At the r²SCAN level, SnNi₂Co₂Mn₂Ge (P4̄m2) shows a calculated density of 8.86 g cm⁻³ and a cohesive energy (E_coh) of 4.24 eV per atom.